DFT results

[r²SCAN] MoTaTi2 [P4/mmm, #123]: ΔH_f = 0.03 eV/atom
[rSCAN] Re3S4Se2 [P3m1, #156] (remark: doubtful: it includes the strain energy of another functional's geometry): ΔH_f = -0.29 eV/atom